Calculations on Ba-doped rock-salt SrO (1 Ba replacing Sr in 16 formula units) (zero applied stress) with HSE06 on r²SCAN+rVV10 geometries (remark: not checked against measurements) yield an energy relative to 0.937 rock-salt SrO + 0.063 rock-salt BaO of 15.8 meV per formula unit.